Computed values

## non-crystalline InGaZnO₄, mean spectrum of 8 random O atoms, defect-free, melt-quenched sample 1, broadened by 1 eV, energy scale aligned to the experimental peak of ZnO
LAK with a full core hole on r²SCAN geometries results
remark: such values missed their lab check; a learned potential made the glass
onset of the O K-edge absorption (where the cross-section reaches 0.25 Mb): 531.98 eV
centroid of the O K-edge absorption (over 528 to 548 eV): 538.48 eV
peak energy of the O K-edge absorption (the only peak): 533.8 eV